First-principles data

When tetragonal CuMgP(0 0 1) (P4/nmm, tetragonal) (6.1 Å slab) is calculated with mTASK, the ionization energy is 2.3 eV.